* TaMoS2Se2 (space group P-6m2, hexagonal), point defect Ta_i^{0}, 24-atom cell: r2SCAN+D3(BJ) largest shift of a host atom 0.159 Å
* SnAg2Se3 (space group Cm, monoclinic), point defect Se_i^{0}, 36-atom cell: r²SCAN largest shift of a host atom 1.203 Å
* Au2Ca (space group Imma, orthorhombic), point defect Au_i^{0}, 24-atom cell: GGA-PBEsol largest shift of a host atom 0.716 Å
* Al3MoW2N6 (space group P3m1, trigonal), point defect V_W^{0} (site 1 of 2), 48-atom cell: r²SCAN (remark: doubtful: the cells may differ in a second way, such as a distortion that only some of them made, so their differences needn't come from the stated change) largest shift of a host atom 0.363 Å
* Bi2Zn2Ba (space group I4/mmm, tetragonal), point defect Ba_i^{0}, 25-atom cell: r²SCAN largest shift of a host atom 2.394 Å
* Ge3Si13 (space group Pmm2, orthorhombic), point defect Li_i^{0}, 32-atom cell: GGA-PBEsol largest shift of a host atom 0.086 Å
* Pt6CaB2 (space group P-31m, trigonal), point defect C_i^{0}, 27-atom cell: r²SCAN largest shift of a host atom 0.106 Å
* Ni7Co (space group Fm-3m, cubic), point defect B_i^{0}, 32-atom cell: GGA-PBEsol largest shift of a host atom 0.140 Å
* RbCaCl3 (space group R3c), neutral Rb interstitial, 30-atom cell: r²SCAN largest shift of a host atom 1.543 Å
* CuLaCaTe3 (space group Cmcm, orthorhombic), point defect Cu_i^{0}, 36-atom cell: r²SCAN largest shift of a host atom 0.329 Å
* Ni4Pd8La (space group I4/mmm, tetragonal), point defect N_i^{0}, 26-atom cell: r²SCAN largest shift of a host atom 0.206 Å
* Mn4GeS8 (space group R-3m, rhombohedral), point defect N_i^{0}, 26-atom cell: r²SCAN largest shift of a host atom 2.149 Å
* In2NP (space group Pmm2), neutral In interstitial, 24-atom cell: r²SCAN largest shift of a host atom 1.838 Å
* TiNi4Au (space group F-43m), neutral Ni vacancy, 24-atom cell: r²SCAN largest shift of a host atom 0.070 Å
* Zn4SeTe3 (space group P-43m), neutral Zn interstitial, 32-atom cell: r²SCAN largest shift of a host atom 0.086 Å
* B1 SrS, point defect H_i^{0}, 32-atom cell: r²SCAN largest shift of a host atom 0.058 Å
* Hf2TiSnS8 (space group P3m1), neutral H interstitial, 36-atom cell: r2SCAN+D3(BJ) largest shift of a host atom 0.239 Å
* NiRh2Ta (space group P4/mmm, tetragonal), point defect H_i^{0}, 32-atom cell: r²SCAN largest shift of a host atom 0.025 Å
* H4CoO2Br2 (space group C2/m, monoclinic), point defect Cu_i^{0}, 27-atom cell: GGA-PBEsol largest shift of a host atom 1.877 Å
* Ir2RuY4 (space group R-3m, rhombohedral), point defect Ir_i^{0}, 28-atom cell: r²SCAN largest shift of a host atom 0.027 Å
* YLa2Mg (space group I-4m2, tetragonal), point defect O_i^{0}, 36-atom cell: r²SCAN largest shift of a host atom 0.518 Å
* AlZnCuBa (space group R3m, rhombohedral), point defect H_i^{0}, 32-atom cell: r²SCAN largest shift of a host atom 0.161 Å
* CuPtBa (space group P-6m2, hexagonal), point defect B_i^{0}, 24-atom cell: r²SCAN largest shift of a host atom 0.736 Å
* Sc3Si (space group Pnma, orthorhombic), point defect V_Sc^{0} (12-fold site), 32-atom cell: r²SCAN largest shift of a host atom 0.207 Å
* CuNi (space group R-3m, rhombohedral), point defect H_i^{0}, 36-atom cell: r²SCAN largest shift of a host atom 0.042 Å
* Ga4In4As3Sb5 (space group Pmm2, orthorhombic), point defect As_i^{0}, 32-atom cell: r²SCAN largest shift of a host atom 1.397 Å
* Li3H3N2 (space group Pm, monoclinic), point defect N_i^{0}, 32-atom cell: GGA-PBEsol largest shift of a host atom 0.970 Å
* Ti2Sn (space group I4/mmm), neutral O interstitial, 27-atom cell: r²SCAN largest shift of a host atom 0.142 Å
* Cu2Ge (space group P4/nmm), neutral Ge interstitial, 24-atom cell: r²SCAN largest shift of a host atom 2.100 Å
* Al7Cu (space group P1, triclinic), point defect C_i^{0}, 32-atom cell: r²SCAN largest shift of a host atom 0.113 Å
* CuSrNaF6 (space group P312, trigonal), point defect Ar_i^{0}, 27-atom cell: r²SCAN largest shift of a host atom 1.119 Å
* HfZr3 (space group Pmm2), neutral C interstitial, 32-atom cell: r²SCAN largest shift of a host atom 0.047 Å